crystal; case; method; remark; ε(+1/0) − E_VBM, Si0.5Ge0.5 [eV]
a Si vacancy near the interface of SiO2 on relaxed Si0.5Ge0.5(001); 4.9 Å into the Si0.5Ge0.5 from interface 2, at a site bonded to 2 Ge + 2 Si; HISS; "one site in one model; one charge is only metastable; not converged with the cell's size; the same calculation in HSE06 missed its lab check"; -0.04